{"compound": "Bi on W's site in amorphous Ta40W35Si25", "system": "mean over sites", "method": "DFT-r2SCAN", "remark": "a learned potential made the glass", "Bader charge of Bi [e]": -0.41, "Bader volume of Bi [Å³]": 21.1, "magnetic moment of Bi [μB]": 0, "distance from Bi to its nearest atom [Å]": 2.65}
{"compound": "MoN", "space_group": "Pnma", "system": "Bi on N's site", "method": "DFT-r2SCAN", "Bader charge of Bi [e]": -0.30, "magnetic moment of Bi [μB]": 0, "relaxation volume [Å³]": 22.9, "shortest Bi-Mo distance [Å]": 2.48, "shortest Bi-N distance [Å]": 2.88}
{"compound": "AlIr", "space_group": "Pm-3m", "system": "vacancy-assisted Bi migration, substitutional on the Al site, paired with V_Al", "method": "DFT-r2SCAN", "Bader charge of Bi (in the lowest state) [e]": 0.78, "magnetic moment of Bi (in the lowest state) [μB]": 0, "relaxation volume (in the lowest state) [Å³]": 6.7, "shortest Bi-Ir distance (in the lowest state) [Å]": 2.64, "shortest Bi-Al distance (in the lowest state) [Å]": 3.06}
{"compound": "Al2Pt", "space_group": "Fm-3m", "system": "Bi_Pt defect", "method": "DFT-r2SCAN", "Bader charge of Bi [e]": -1.99, "magnetic moment of Bi [μB]": 0, "relaxation volume [Å³]": 18.3, "shortest Bi-Al distance [Å]": 2.85}
{"compound": "C2SiTi3", "space_group": "P6_3/mmc", "system": "Bi_C defect", "method": "DFT-r2SCAN", "Bader charge of Bi [e]": -0.75, "magnetic moment of Bi [μB]": 0, "relaxation volume [Å³]": 25.8, "shortest Bi-Ti distance [Å]": 2.45, "shortest Bi-C distance [Å]": 3.12}